DFT results

| crystal | case | method | remark | electric quadrupole interaction constant C_Q(⁶⁷Zn) [MHz] |
|---|---|---|---|---|
| amorphous 10:1:1 indium-gallium-zinc oxide | Zn atom (bonded to 3 O; to 4 O without the defect; 3.50 Å from the defect) at interstitial H (charge -1; as H on metal; nearest metals In at 1.8 Å, In at 2.0 Å, Ga at 3.2 Å, In at 3.3 Å and Zn at 3.5 Å) | HSE06 on r2SCAN geometries | such values missed their lab check; a learned potential made the glass; usually not the lowest form at this charge | 44.1 |
| amorphous 1:3:2 indium-gallium-zinc oxide | Zn atom (bonded to 4 O at 1.97 to 2.03 Å), defect-free quenched configuration #7 | HSE06 on r2SCAN geometries | such values missed their lab check; a learned potential made the glass | 43.3 |
| amorphous Ga-Zn oxide (Ga:Zn = 5:1) | Zn atom (bonded to 4 O; 3.78 Å from the defect) at interstitial H (charge -1; as H on metal; nearest metals Ga at 1.7 Å, Ga at 2.0 Å, Ga at 2.5 Å, Zn at 2.9 Å and Ga at 3.1 Å) | HSE06 on r2SCAN geometries | such values missed their lab check; a learned potential made the glass; usually not the lowest form at this charge | 38.7 |
| amorphous 5:1:6 indium-gallium-zinc oxide | Zn atom (bonded to 5 O; to 4 O without the defect; 2.92 Å from the defect) at an O vacancy (charge 0; the missing O was bonded to 2 In and 2 Zn; nearest metals Zn at 2.1 Å, In at 2.3 Å, Zn at 2.3 Å, In at 2.5 Å and Zn at 2.9 Å) | LAK on r2SCAN geometries | such values missed their lab check; a learned potential made the glass; it may ionize in a larger cell | 15.6 |